Mn2NiPd (space group P4/mmm), (110) slab, 6.1-Å-thick slab
functional: PBEsol
surface energy: 1.89 J/m2

As2GaIn5P4 (space group Pm)
functional: LDA
remark: doubtful: the gap is so narrow that the bands may be inverted
mean electron effective mass: 0.03 m_e

IrMoO5 (space group Amm2), (110) surface, 6.8 Å film
functional: PBEsol
work function: 6.40 eV

Pb2SeTe, freestanding sheet
functional: PBEsol
remark: doubtful: the cell and its end members may not have kept one structure
energy of mixing from PbSe and PbTe as such sheets: 21.45 meV/atom

epsilon-hafnium(II) hydride (space group I4/mmm)
functional: r²SCAN+rVV10
density of states within about 0.4 eV of the Fermi level: 0.183 states/eV per atom

AlInO2S (space group P1)
functional: MACE-MPA-0 (machine-learned potential)
formation energy: -1.82 eV/atom

LuOs3B2 (space group P6/mmm), Al substituting for B, 1 in 12
functional: r2SCAN
density of states within about 0.4 eV of the Fermi level: 0.564 states/eV per atom

rubidium hexabromotellurate(IV) (Rb2TeBr6) (space group Fm-3m)
functional: LDA
mean electronic relative permittivity: 4.849
long-wavelength refractive index (mean over directions): 2.202
birefringence (extraordinary less ordinary index): 0.000

CaMg2Sb2 (space group P-3m1)
functional: PBE
computed smallest direct gap: 1.378 eV

ThRu2B2 (space group Fddd), Fe substituting for Ru, 12.5% Fe
functional: r2SCAN
density of states within about 0.4 eV of the Fermi level: 0.345 states/eV per atom

GaInSe2, neutral In_Ga in a sheet, pure-element reservoirs, 32-atom supercell
functional: PBE
formation energy: 0.13 eV

CoAl5 (space group P2/m), (001) surface, 6.5 Å film
functional: PBEsol
density of states within about 0.2 eV of the Fermi level: 0.590 states/eV per atom